With DFT-HSE06, we obtain for the (110) surface of Li2BrI (space group I-42d) (8.6 Å film) a computed Eg^dir of 5.600 eV. With DFT-r2SCAN, we obtain for Ge at the In position in orthorhombic Au₂In intermetallic (space group Cmc2₁) (1 of 12 replaced) a substitution energy E_sub of 0.60 eV. With r2SCAN+rVV10, we obtain for a neutral I vacancy (site 2 of 3) in Na4AgI5 (space group R-3m) (30-atom cell) a computed largest spacing between adjacent energy levels near the Fermi level of 2.107 eV and a computed energy of the lowest unoccupied state relative to the highest occupied state of 0.151 eV. Calculations on the (100) surface of Cd2Zn3S3Se2 (space group Imm2) (7.9 Å film) with DFT-r2SCAN yield an electron affinity of 3.84 eV. With AM05, we obtain for vanadium at the Ti position in rhombohedral SnB₂TiO₆ (space group R3̄) (1 of 4 replaced) a total spin moment ms of the cell of 1 Bohr magnetons and a largest atomic spin magnetic moment of 0.974 Bohr magnetons. With DFT-HSE06, we obtain for a (001) film of CoPt (about 7 Å thick, with Pd for the outermost Pt) a net spin moment of 1.06 Bohr magnetons per atom. With GAM, we obtain for neutral P on the Cu site (site 2 of 2) in triclinic Cu₂MgP₂O₈ (space group P1) (26-atom host supercell) a total spin moment ms of the cell of 0.001 Bohr magnetons and a largest atomic spin magnetic moment of 0.547 Bohr magnetons. Calculations on a (100)-cut slab of Ca₄GeS₅ (about 9 Å thick, orientation given in the ordered crystal's axes, with cadmium in place of the outermost calcium) with BLYP yield an electron affinity of 3.64 eV. With DFT-PBEsol, we obtain for monoclinic TaW₂ intermetallic (space group P2₁/m) a near-Fermi-level density of states (DOS, window half-width ≈ 0.4 eV) of 0.456 states/eV per atom, an arithmetic mean of the Voigt and Reuss shear moduli of 131.9 GPa, an E_Hill of 342.7 GPa, a νH of 0.299, an isotropic aggregate VP of 4.960 km s⁻¹ and a vt (polycrystal) of 2.655 km s⁻¹. With PET-OMAD-S+D3(BJ) (machine-learned potential), we obtain for BaSrZnP2 (space group Cmc21) an average volume per atom of 24.8 Å^3/atom. Calculations on the (110) surface of tetragonal lanthanum yttrium selenide (La₄YSe₅) (space group I4/mmm) (11.9-Å-thick slab) with DFT-HSE06 yield a WF of 2.46 eV. With HISS, we obtain for a (0001)-cut slab of barium nickel fluoride (Ba₂NiF₆) (about 9 Å thick, orientation given in the ordered crystal's axes, with strontium in place of the outermost barium) a computed band gap of 7.35 eV. Calculations on cubic rubidium actinium osmium oxide (Rb₂AcOsO₆) (space group Fm3̄m) with SevenNet-l3i5 (machine-learned potential) yield an isotropic aggregate VP of 4.781 km s⁻¹, a vt (polycrystal) of 2.607 km s⁻¹ and a θD from elastic constants of 337.4 K. Calculations on a neutral In-on-Te antisite (site 2 of 3) in Ba2InTe4 (space group P21/m) (28-atom cell) with BEEF-vdW (remark: doubtful) yield a near-Fermi-level density of states (DOS, window half-width ≈ 0.4 eV) of 0.195 states/eV per atom. Calculations on a (010)-cut slab of yttrium copper telluride (Y₂CuTe) (~11 Å thick, indexed on the ordered crystal's axes) with DFT-PBEsol yield a near-Fermi-level density of states (DOS, window half-width ≈ 0.2 eV) of 0.762 states/eV per atom. With PET-OMat-S (machine-learned potential), we obtain for tetragonal TiNbMoAl intermetallic (space group P4mm) a ΔHf of -0.28 eV per atom.